Formula, Symmetry, System, Theory, Result
NaBC, #194, +1.5% (0001) biaxial strain, DFT-r2SCAN, V/N 9.7 A^3/atom
Ba2Mg3In, #166, -, AM05, heat of formation -0.21 eV/atom
Y2MoAl3, R-3m, -, PET-OMat-S (machine-learned potential), isotropic shear modulus μ (Hill approximation) 48.28 GPa; Hill-averaged Young's modulus 122.5 GPa; elastic stiffness constant C11 141.7 GPa; elastic stiffness constant C12 49.82 GPa; elastic stiffness constant C13 63.90 GPa; elastic stiffness constant C33 157.6 GPa
HfTi2Mo, #71, -, DFT-HSE06, V/N 18.0 A^3/atom